- WVHf [Imma]: r²SCAN net magnetic moment μ 0.00 μB/atom
- BaRh2O6 [P-31m]: r²SCAN Ba 5p orbital occupancy per atom 5.9, barycentre of the filled part of the Ba 5p band referenced to the Fermi energy -11.28 eV, Rh 4d orbital occupancy per atom 6.7, barycentre of the filled part of the Rh 4d band referenced to the Fermi energy -4.19 eV, O 2p orbital occupancy per atom 4.8, barycentre of the filled part of the O 2p band referenced to the Fermi energy -3.50 eV
- AlSc2N [C2/c]: r²SCAN ⟨q_Bader⟩(Sc) 1.58 e, ⟨q_Bader⟩(Al) -1.19 e, ⟨q_Bader⟩(N) -1.98 e
- Ni4Ca2Ge3Si [P-4m2]: r²SCAN electric field gradient (EFG) Vzz at calcium nuclei 0.78 ×10²¹ V/m², Ca quadrupolar asymmetry parameter ηQ 0.27, Ca quadrupolar coupling magnitude 0.772 MHz, frequency of the uppermost Ca NQR line 0.164 MHz, electric field gradient (EFG) Vzz at silicon nuclei -3.57 ×10²¹ V/m², Si quadrupolar asymmetry parameter ηQ 0.00
- Y4Sb3Te [Pmmm]: r2SCAN+rVV10 average Bader volume per Y atom 16.9 Å³, average Bader volume per Sb atom 42.2 Å³, average Bader volume per Te atom 41.0 Å³
- InUI6 [R-3]: r2SCAN+U formation energy relative to the convex hull 77 meV/atom, mass per unit volume 5.48 g/cm3
- CaCu3Ge4O12 [Im-3]: r²SCAN Cu 3d orbital occupancy per atom 9.2, centre of gravity of the occupied Cu 3d states with respect to the top of the valence band -1.93 eV, Ge 4s orbital occupancy per atom 0.6, centre of gravity of the occupied Ge 4s states with respect to the top of the valence band -8.75 eV, Ge 4p orbital occupancy per atom 1.0, centre of gravity of the occupied Ge 4p states with respect to the top of the valence band -5.84 eV
- Al3AuPd2 [P4/mmm]: r²SCAN CIELAB lightness 78, CIE a* -1, CIELAB b* -3, chroma C* 3
- W2Y5O12 [C2/m]: r2SCAN+U hydrostatic pressure coefficient of the energy gap -3.5 meV/GPa, theoretical bandgap volume deformation potential αV 0.60 eV, theoretical logarithmic volume derivative of the minimum direct bandgap 0.22 eV, log-log slope of magnetic moment versus volume 0.08, bulk modulus B 173 GPa
- ZrPa3Li3Se8 [R-3m]: r²SCAN DOS at the Fermi level (SOC included) 0.80 per eV per atom
- Co2PrB2C [I4/mmm]: r²SCAN electric field gradient (EFG) Vzz at cobalt nuclei 5.07 ×10²¹ V/m², Co quadrupolar asymmetry parameter ηQ 0.00, Co quadrupolar coupling magnitude 51.5 MHz, frequency of the uppermost Co NQR line 11.0 MHz, electric field gradient (EFG) Vzz at boron nuclei -1.08 ×10²¹ V/m², B quadrupolar asymmetry parameter ηQ 0.00
- RbTaP2O8 [C2/m]: r²SCAN shear modulus μ 16.0 GPa, modulus of elasticity 41.3 GPa, Poisson ratio 0.29, mass per unit volume 3.98 g/cm3, bulk modulus B 23.5 GPa, elastic anisotropy index Aᵁ 11
- Ag3RhCa2 [R-3m]: r²SCAN optical absorption per unit volume of a small spherical particle in water between 400 and 700 nm 21 μm²/μm³, optical absorption per unit volume of a small spherical particle in water between 700 and 1350 nm 5.8 μm²/μm³
- GaMg [P4/mmm]: r²SCAN first-neighbor distance r(Mg–Ga) 2.94 Å
- PdNiCuSe4 [Imma]: r²SCAN first-neighbor distance r(Cu–Se) 2.39 Å, first-neighbor distance r(Ni–Se) 2.44 Å, first-neighbor distance r(Pd–Se) 2.51 Å
- Au3RuLa4 [P4/mmm]: r²SCAN DOS at the Fermi level (SOC included) 0.71 per eV per atom
- TaSiSe [P4/nmm]: HSE06 theoretical Eg^SOC 0.00 eV
- Sn2ZnAuSr2 [P-6m2]: r²SCAN unscreened free-electron (Drude) plasma energy 3.45 eV, minimum unscreened ħω_p over polarizations 1.07 eV, lowest bulk plasmon energy 11.01 eV, solar absorptance of an opaque sample 50 %, luminous transmittance of a 10 nm thick film 29 %, width of the photon-energy range with hyperbolic dispersion 0.35 eV
- Ga4RuNi2La [R-3m]: r²SCAN unscreened free-electron (Drude) plasma energy 4.00 eV, minimum unscreened ħω_p over polarizations 2.43 eV, lowest bulk plasmon energy 14.25 eV, solar absorptance of an opaque sample 46 %, luminous transmittance of a 10 nm thick film 28 %, width of the photon-energy range with hyperbolic dispersion 0.00 eV
- Re2CuKO8 [P-3]: r²SCAN average Bader volume per K atom 19.4 Å³, average Bader volume per Cu atom 9.7 Å³, average Bader volume per Re atom 12.4 Å³, average Bader volume per O atom 17.2 Å³
- CeB2O4F [Pbca]: r2SCAN+U m*_DOS (electrons) 27 m_e, effective density of states in the conduction band at 300 K 3.5e+21 per cm³, energy separation to the next conduction band of the same spin 0.00 eV, energy separation to the opposite-spin conduction band minimum 0.84 eV, m*_DOS,h 19 m_e, hole effective density of states (Nv) at 300 K 2.1e+21 per cm³
- Al2MnTa3C [Fd-3m]: r²SCAN Drude plasma energy ħΩ_p 2.04 eV, rms electron group velocity at EF 3.01 ×10⁵ m/s, interconnect figure of merit ρλ 38.6 ×10⁻¹⁶ Ω m², transport spin polarization 3 %
- La2Mg2Ru [C2/c], 99Ru Mössbauer spectrum: r²SCAN Ru Mössbauer isomer shift with respect to ruthenium metal -0.07 mm/s, Ru quadrupole coupling constant 1.21 mm/s, electric field gradient (EFG) Vzz at ruthenium nuclei 15.6 ×10²¹ V/m², Ru quadrupolar asymmetry parameter ηQ 0.88
- CuPt3Hf2 [P4mm]: r²SCAN average interband ε₂ between 800 and 2500 nm 16
- Pd7InAs2 [I4/mmm]: r²SCAN Fermi-level density of states 0.38 per eV per atom
- CuPS [Pnma]: HSE06 with spin–orbit coupling mh* in the heaviest direction 1.0 m_e, m*_DOS,h 0.48 m_e, hole effective density of states (Nv) at 300 K 8.2e+18 per cm³
- Cu2CeBa2Se5 [C2/m]: r2SCAN+rVV10 effective mass of electrons 21.00 m_e
- BaNaSeF [P4/nmm]: HSE06 theoretical minimum vertical gap between the valence and conduction bands 3.85 eV, theoretical Eg^SOC 3.71 eV, theoretical minimum direct band gap with spin-orbit coupling 3.71 eV
- Np3AlRb2O12 [R-3m]: r²SCAN magnitude of the spin contribution to the neptunium magnetic moment in the presence of SOC 0.57 μB
- Rb2TlTaO4 [I-4]: r²SCAN ΔE(VB1–VB2) 0.82 eV
- AgTi2ZrN [P4/mmm]: r²SCAN formation enthalpy -0.85 eV per atom
- La4IrS3 [Cmmm]: r2SCAN+rVV10 DOS at the Fermi level (SOC included) 0.61 per eV per atom, cohesive energy including spin-orbit coupling 6.07 eV per atom